Computed values

- saddle point for H migration into the Al-terminated (100) surface of NiAl, the most weakly bound atom of an adsorbed layer of 10.6 H atoms/nm² (7 per cell), with the others left on the surface, between its most stable site up to 2.15 Å deep and that 2.15 to 4.3 Å deep: rev-vdW-DF2 maximum host-atom displacement induced by all H atoms in the cell 0.20 Å, lattice distortion energy of the host per cell, induced by all H atoms together 0.67 eV
- the transition state for diffusion of F into the Ru/Si-terminated CsCl-type RuSi(110) surface, the most weakly bound atom of an adsorbed layer of 9.6 F atoms/nm² (7 per cell), with the others left on the surface, between its most stable site on the surface and that up to 2.15 Å deep: rev-vdW-DF2 (remark: the saddle leads to a state with a displaced host atom) maximum host-atom displacement induced by all F atoms in the cell 1.37 Å, lattice distortion energy of the host per cell, induced by all F atoms together 8.04 eV
- Al/Rh-terminated RhAl(110) with N in a subsurface interstitial position, 1.3 N atoms/nm², most stable site up to 2.15 Å deep: rev-vdW-DF2 maximum host-atom displacement 0.56 Å, elastic strain energy stored in the host lattice 0.86 eV
- O in-diffusion saddle point for the mixed Co–Si termination of CoSi(100), the most weakly bound atom of an adsorbed layer of 10.3 O atoms/nm² (8 per cell), with the others left on the surface, between its most stable site on the surface and that up to 2.15 Å deep: rev-vdW-DF2 (remark: the highest saddle may be that of a move along the surface; the saddle leads to a state with another adatom moved) maximum host-atom displacement induced by all O atoms in the cell 1.33 Å, lattice distortion energy of the host per cell, induced by all O atoms together 3.93 eV
- saddle point for S migration into the Sc-terminated (010) surface of ScSi, axes c < a < b, 1.7 S atoms/nm², between its most stable site up to 2.15 Å deep and that 2.15 to 4.3 Å deep: rev-vdW-DF2 (remark: a whole plane shifted sideways, so it may depend on the slab's size; the saddle leads to a state with a displaced host atom) maximum host-atom displacement 1.12 Å, elastic strain energy stored in the host lattice 3.26 eV
- B* on Ru(10-10), 1.4 B atoms/nm², most stable site: rev-vdW-DF2 maximum host-atom displacement 0.11 Å, elastic strain energy stored in the host lattice 0.18 eV
- the transition state for diffusion of O into the Si-terminated C49-TiSi2(021) surface, axes a < c < b, the most weakly bound atom of an adsorbed layer of 9.8 O atoms/nm² (8 per cell), with the others left on the surface, between its most stable site up to 2.37 Å deep and that 2.37 to 4.73 Å deep: rev-vdW-DF2 (remark: the real surface would probably be partly covered by its own adatoms; the layer reconstructs the surface, and other reconstructions may be lower; a whole plane shifted sideways, so it may depend on the slab's size) maximum host-atom displacement induced by all O atoms in the cell 1.02 Å, lattice distortion energy of the host per cell, induced by all O atoms together 5.18 eV
- Mo(100) with N at the transition state for inward diffusion, the most weakly bound atom of an adsorbed layer of 5.0 N atoms/nm² (4 per cell), with the others left on the surface, between its most stable site on the surface and that up to 2.15 Å deep: rev-vdW-DF2 maximum host-atom displacement induced by all N atoms in the cell 0.46 Å, lattice distortion energy of the host per cell, induced by all N atoms together 2.41 eV
- subsurface interstitial P under the stepped Ir(211) surface, 1.4 P atoms/nm², most stable site 2.15 to 4.3 Å deep: rev-vdW-DF2 (remark: metastable, as a structure with a displaced host atom lies over 1 eV lower) maximum host-atom displacement 0.49 Å, elastic strain energy stored in the host lattice 3.26 eV
- transition state for diffusion of Si into the Al-terminated γ-TiAl(110) surface, indices of the four-atom cell, 1.5 Si atoms/nm², between its most stable site up to 2.15 Å deep and that 2.15 to 5 Å deep: rev-vdW-DF2 (remark: the saddle leads to a state with a displaced host atom) maximum host-atom displacement 0.70 Å, elastic strain energy stored in the host lattice 3.20 eV
- the transition state for diffusion of F into the Ni/Si-terminated NiSi(010) surface, axes b < a < c, 1.7 F atoms/nm², between its most stable site on the surface and that up to 2.15 Å deep: rev-vdW-DF2 (remark: the saddle leads to a state with a displaced host atom) maximum host-atom displacement 1.24 Å, elastic strain energy stored in the host lattice 1.71 eV
- Cu(111) with Cl at the transition state for inward diffusion, 2.0 Cl atoms/nm², between its most stable site on the surface and that 2.15 to 4.3 Å deep: rev-vdW-DF2 (remark: a whole plane shifted sideways, so it may depend on the slab's size; the saddle leads to a state with a displaced host atom) maximum host-atom displacement 1.63 Å, elastic strain energy stored in the host lattice 3.65 eV
- interstitial nitrogen just below the silicon-terminated (021) surface of ZrSi2, axes c < a < b, the most weakly bound atom of an adsorbed layer of 4.9 N atoms/nm² (3 per cell), with the others left on the surface, most stable site up to 2.58 Å deep: rev-vdW-DF2 maximum host-atom displacement induced by all N atoms in the cell 0.50 Å, lattice distortion energy of the host per cell, induced by all N atoms together 1.76 eV
- subsurface interstitial P under the Si-terminated Mo3Si(110) surface, 1.5 P atoms/nm², most stable site up to 2.15 Å deep: rev-vdW-DF2 (remark: a host atom moved far off its site; metastable, as a structure with a displaced host atom lies lower) maximum host-atom displacement 1.47 Å, elastic strain energy stored in the host lattice 3.87 eV
- C in-diffusion saddle point for the mixed Si–Ti termination of TiSi(210), axes b < c < a, 1.0 C atoms/nm², between its most stable site up to 2.15 Å deep and that 2.15 to 4.3 Å deep: rev-vdW-DF2 maximum host-atom displacement 0.33 Å, elastic strain energy stored in the host lattice 0.88 eV
- atomic N on the Si/Ti-terminated Ti5Si3(0001) surface, 2.1 N atoms/nm², most stable site: rev-vdW-DF2 maximum host-atom displacement 0.21 Å, elastic strain energy stored in the host lattice 0.42 eV
- subsurface interstitial F beneath the ferromagnetic Ni(111) surface, the most weakly bound atom of an adsorbed layer of 10.5 F atoms/nm² (5 per cell), with the others left on the surface, most stable site up to 2.15 Å deep: rev-vdW-DF2 maximum host-atom displacement induced by all F atoms in the cell 0.99 Å, lattice distortion energy of the host per cell, induced by all F atoms together 3.51 eV
- interstitial boron just below the aluminum-terminated (110) surface of Al3Ti, 1.4 B atoms/nm², most stable site up to 2.15 Å deep: rev-vdW-DF2 maximum host-atom displacement 0.36 Å, elastic strain energy stored in the host lattice 0.43 eV